First-principles data

TM gives Ti2WAl [Fm-3m] (remark: doubtful: the average over energy may be far from the value at the Fermi level itself, and can even change the other way) a density of states within about 0.4 eV of the Fermi energy of 0.664 states/eV per atom.
PBEsol predicts that W4Ni3 [P1] has a density of states within about 0.4 eV of the Fermi energy of 0.907 states/eV per atom.
LDA gives Re substituting for Si in Co2HfSi2 [I4/mmm] (1 in 10) a density of states within about 0.4 eV of the Fermi energy of 0.653 states/eV per atom.
r2SCAN gives Ge_{Sn} in CaGa2Sn [Pnma] (site fraction 1/8) a density of states within about 0.4 eV of the Fermi energy of 0.233 states/eV per atom.
r2SCAN predicts that BaAu12 [C2/m] (remark: doubtful) has a density of states within about 0.4 eV of the Fermi energy of 0.229 states/eV per atom.
r2SCAN predicts that Pb_{Sn} (next to 2 Ge and 2 Sn) in ordered Sn0.25Ge0.75 [P-1] (site fraction 1/8) has a density of states within about 0.4 eV of the Fermi energy of 0.069 states/eV per atom.
r2SCAN predicts that neutral Va_{Pt} in MgYPt2 [Fm-3m] (cell size N_atoms = 32) has a density of states within about 0.4 eV of the Fermi energy of 0.425 states/eV per atom.
HSE06 predicts that Li_{Au} in Be12Au [I4/mmm] (site fraction 1/4) has a density of states within about 0.4 eV of the Fermi energy of 0.197 states/eV per atom.
PBEsol gives neutral Va_{Pd} in La5PdCu2 [Fmmm] (cell size N_atoms = 32) a density of states within about 0.4 eV of the Fermi energy of 1.286 states/eV per atom.
optB88-vdW gives Ir3Pt [P4/mmm] a density of states within about 0.4 eV of the Fermi energy of 1.081 states/eV per atom.
r2SCAN+SOC predicts that a neutral Te interstitial in Sc7As2Te2 [Imm2] (33-atom cell) (remark: doubtful: the average over energy may be far from the value at the Fermi level itself, and can even change the other way) has a density of states within about 0.4 eV of the Fermi energy of 0.751 states/eV per atom.
HSE06 predicts that Ba3ScO [Pm-3m] (remark: doubtful: the average over energy may be far from the value at the Fermi level itself, and can even change the other way) has a density of states within about 0.4 eV of the Fermi energy of 1.045 states/eV per atom.
PBEsol predicts that Y substituting for Gd in GdSn3 [P4/mmm] (1 in 8) has a density of states within about 0.4 eV of the Fermi energy of 0.803 states/eV per atom, an electron spin polarization in an energy window around EF of -6.41 %, a total magnetization of the cell of 6.827 μB and a largest atomic spin magnetic moment of 6.959 μB.
r2SCAN+SOC gives HfTa2Nb2C5 [C2/m] a density of states within about 0.4 eV of the Fermi energy of 0.302 states/eV per atom.
LDA predicts that 1T-PtSe2 [P-3m1] has a density of states within about 0.4 eV of the Fermi energy of 0.267 states/eV per atom.
PBEsol gives neutral Ga_{Pd} in MgPd2Ga [P4/mmm] (cell size N_atoms = 32) a density of states within about 0.4 eV of the Fermi energy of 0.369 states/eV per atom.
HSE06 gives Cu_{Pd} in Ca5Pd2Ge [Fmmm] (site fraction 1/8) a density of states within about 0.4 eV of the Fermi energy of 0.447 states/eV per atom.
HSE06 gives Se_{Te} in BaAg3Te3 [R-3] (site fraction 1/12) a density of states within about 0.4 eV of the Fermi energy of 0.517 states/eV per atom.
PBEsol predicts that Zn_{Ge} (site 1 of 2) in Ti2Ge [P31m] (site fraction 1/9) has a density of states within about 0.4 eV of the Fermi energy of 0.803 states/eV per atom.
r2SCAN gives Pt_{Pd} (site 4 of 5) in MnPd14Cu [P4/mmm] (site fraction 1/28) a density of states within about 0.4 eV of the Fermi energy of 1.140 states/eV per atom, an electron spin polarization in an energy window around EF of -14.52 %, a total magnetization of the cell of 16.18 μB and a largest atomic spin magnetic moment of 4.251 μB.
PBEsol gives a neutral Mo interstitial in MoPd12 [Im-3] (26-atom cell) a density of states within about 0.4 eV of the Fermi energy of 0.993 states/eV per atom.
MGGAC gives KHg4Bi2As [P4/mmm] a density of states within about 0.4 eV of the Fermi energy of 0.363 states/eV per atom.
r2SCAN+SOC predicts that La3Zn8GaIn3 [P1] (distant pair) has a density of states within about 0.4 eV of the Fermi energy of 0.386 states/eV per atom.
HISS predicts that MgCoZn12 [C2/m] has a density of states within about 0.4 eV of the Fermi energy of 0.194 states/eV per atom.